Calculated properties

RbMg₄PAs₂ (P4/mmm); DFT-LDA; modulus of rigidity (Hill average): 19.33 GPa; E_Hill: 48.45 GPa; stiffness matrix element C11: 91.57 GPa; stiffness matrix element C12: 16.26 GPa; stiffness matrix element C13: 11.73 GPa
Li₂RaSiSe₄ (I4̄2m); sX-LDA; theoretical E_g (direct): 2.458 eV; orientationally averaged effective hole mass (harmonic average): 0.737 m_0
Pb4S2SeTe (I-42m); SCAN; theoretical bandgap: 0.3 eV
SrAuAs (P6̄m2), -2.4% biaxial strain in the (0001) plane; HSE; theoretical bandgap: 0.0 eV
TaGeBi (P4/nmm); PET-OMat-S (machine-learned potential); wavenumber of the lowest-lying optical phonon at the Brillouin zone centre (negative if imaginary): 78.59 cm-1
NiLiAs (F4̄3m); WC; formation energy: -0.4 eV per atom
ZnY₂SiN₄ (I4̄2m), on the lattice of ZnY2GeN4; GW (G0W0@r2SCAN); theoretical E_g (direct): 2.666 eV
Sr₃Ta₂O₈ (R3̄m), +1% uniaxial strain along [1-100]; r²SCAN; conduction-band effective mass: 0.44 m_0